Computed values

Ag12SnGeS2O16 in I-4m2 | N12 (remark: doubtful: it includes the strain energy of another functional's geometry) | ΔHf -0.70 eV per atom
Ti2NbCN2 in I4mm, neutral Ti vacancy (next to 1 C and 5 N), 54-atom cell, from the pure elements | r2SCAN+rVV10 | defect formation energy 3.98 eV